Computed values

We ran r2SCAN on the (110) surface of LaGaSe2 [Cmcm] (8.2 Å film) and found that its calculated band gap is 0.00 eV.
When Zr6O3N [R3] is calculated with PBEsol, the calculated band gap is 0.00 eV.
We ran HSE06 on the (100) surface of In5PAs3Sb [Imm2] (8.7 Å film) and found that its calculated band gap is 1.25 eV.
We ran r2SCAN on the (100) facet of La2Sc2Bi2P [I4/mmm] (film thickness 7.3 Å) and found that its calculated band gap is 0.00 eV.
When Ta4AuSiC2 [P-6m2] is calculated with SOGGA, the calculated band gap is 0.00 eV.
We ran HSE06 on CsRbH2Cl4 [I422] and found that its calculated band gap is 6.61 eV.
When the (10-10) surface of UIrSn [P-62m] (6.3 Å film) is calculated with HSE06, the calculated band gap is 0.00 eV.
We ran PBEsol+DMFT on a (001) surface slab of Mn3Co2 (~9 Å slab cut parallel to {11-21} of the hexagonal parent structure, with Ir occupying the outermost Co sites) and found that its calculated band gap is 0.00 eV.
We ran HSE06 on TaNb3Ni16Al4 [P-43m] and found that its calculated band gap is 0.00 eV.
We ran HSE06 on PbBiAsO6 [P312] and found that its calculated band gap is 1.82 eV.
When the (11-20) facet of rock-salt SnTe [Fm-3m] (film thickness 13.3 Å) is calculated with vdW-DF2, the calculated band gap is 0.41 eV. When bulk SnTe (NaCl type, Fm-3m) is measured, the band gap is 0.18 eV (300 K).
When HfSeH2 [R-3m] is calculated with LDA, the calculated band gap is 0.40 eV.